When GaAlAsP (I2$_1$2$_1$2$_1$, no. 24) is calculated with PET-MAD-S 1.6 (machine-learned potential), the average volume per atom is 21.6 A^3/atom.
When In3GaAlP2As3 (Cm) is calculated with r2SCAN, the average volume per atom is 24.9 A^3/atom.